| Formula | Symmetry | System | Functional | Remark | Result |
|---|---|---|---|---|---|
| PtPd$_2$Te$_4$Se$_2$ | #8 | Cl$_{Se}$ center (next to 3 Pd), 1/6 substitution | DFT-r2SCAN | doubtful: the average over energy may be far from the value at the Fermi level itself, and can even change the other way | DOS near E$_F$ (about ±0.4 eV) 0.377 states/eV per atom |
| V8Ga2C3N3 | P-3m1 | B substituting for C (site 1 of 2), 16.7% B | DFT-r2SCAN | - | DOS near E$_F$ (about ±0.4 eV) 0.606 states/eV per atom |
| Ni$_5$As | #12 | (110) facet, film thickness 12.2 Å | DFT (LDA) | - | calculated band gap E$_g$ 0.00 eV |
| Ca$_2$PdAu | - | (110)-oriented film, ≈10 Å thick, Ca → Mg substitution at the outermost Ca sites | HSE12 | - | calculated band gap E$_g$ 0.00 eV |
| CaSn$_2$Sb | #123 | Sn$_{i}$[0] center, periodic cell with 32 atoms | DFT-r2SCAN | - | DOS near E$_F$ (about ±0.4 eV) 0.395 states/eV per atom |
| Ni4Al | I4/m | - | DFT-PBEsol | - | bulk modulus B$_0$ 209 GPa |
| TiCoAgAl | #99 | - | PET-OMat-S (machine-learned potential) | - | bulk modulus B$_0$ 123 GPa |
| TcCl3 | C2/m | sheet, 1 layer | rVV10 | - | DOS near E$_F$ (about ±0.2 eV) 1.163 states/eV per atom |